formula & case & functional & remark & result \\
\hline
the reaction CH3OH* → CH2OH* + H* on Ru(0001) precovered with 2.9 CH2CHCH2 per nm² & 1.02 nm² cell & rev-vdW-DF2 & this method missed its lab check on clean surfaces' barriers & activation energy (E$_a$) relative to the adsorbed reactant state 0.80 eV; activation energy of the reverse reaction from the separately adsorbed products 1.07 eV \\
the reaction HCOOH* → HCO* + OH* on Mo(110) precovered with 2.7 N(CH3)2 per nm² & 1.12 nm² cell & optB88-vdW//rev-vdW-DF2 & the same calculation in rev-vdW-DF2 missed its lab check on clean surfaces' barriers & activation energy (E$_a$) relative to the adsorbed reactant state 0.14 eV; activation energy of the reverse reaction from the separately adsorbed products 1.74 eV; ΔE$_a$,app (covered − clean), with gas-phase reference states 0.03 eV \\
the reaction (CH3)2NNH2* → N(CH3)2* + NH2* on Ir(111) precovered with 7.8 CO per nm² & 1.03 nm² cell & optB88-vdW//rev-vdW-DF2 & the same calculation in rev-vdW-DF2 missed its lab check on clean surfaces' barriers; the layer rearranges into a higher form than its reference, and a lower one may exist & activation energy (E$_a$) relative to the adsorbed reactant state 0.75 eV; ΔE$_a$,app (covered − clean), with gas-phase reference states 1.26 eV \\
*C$_2$H$_2$ → *CHC + *H over Rh(100) & - & r²SCAN+rVV10//rev-vdW-DF2 & the same calculation in rev-vdW-DF2 missed its lab check & activation energy (E$_a$) relative to the adsorbed reactant state 0.75 eV; TS energy vs. gas-phase reactant -2.91 eV \\